Calculated properties

melt-quenched amorphous InGaZnO4 (quench rate 270 K/ps), Zn atom (bonded to 5 O; 2.93 Å from the defect) at interstitial H (charge +1; as a hydroxyl; nearest metals Ga at 2.5 Å, Ga at 2.6 Å, Ga at 2.7 Å, In at 2.8 Å and Zn at 2.8 Å) | r²SCAN (remark: not checked against measurements; a learned potential made the glass; without the cell's charged background, about 0.2 eV higher per unit of positive charge; with the core hole its sign may differ) | initial-state Zn 1s binding-energy shift (relative to its element's mean in the defect-free film) -0.15 eV | initial-state Zn 1s binding-energy shift (relative to the same atom without the defect) 0.02 eV